{"compound": "Nb5Fe intermetallic", "space_group": "#123", "system": "+1.6% biaxial strain in the (001) plane", "method": "HSE06", "computed band gap [eV]": 0.00}
{"compound": "MgIn2SiN4", "space_group": "I-42m", "method": "HISS", "computed band gap [eV]": 3.23}
{"compound": "MgZnSSe", "space_group": "#25", "method": "evGW0@r2SCAN", "computed band gap [eV]": 3.83}
{"compound": "MnInAl", "space_group": "Pmmm", "method": "r2SCAN", "computed band gap [eV]": 0.00}
{"compound": "potassium lithium cadmium oxide (KLiCdO2)", "space_group": "#156", "method": "PBEsol", "computed band gap [eV]": 1.24}
{"compound": "lithium osmium chloride (Li2OsCl6)", "space_group": "#148", "method": "r2SCAN+D3(BJ)", "remark": "doubtful: the run may have ended in a false, metastable or unconverged electronic or spin state", "computed band gap [eV]": 0.00}
{"compound": "molybdenum tin lead oxide (Mo4SnPb3O16)", "space_group": "#146", "method": "HSE06", "computed band gap [eV]": 4.43}
{"compound": "TaMo5", "space_group": "P2/m", "system": "-2% uniaxial strain along [100]", "method": "HSE06", "computed band gap [eV]": 0.00}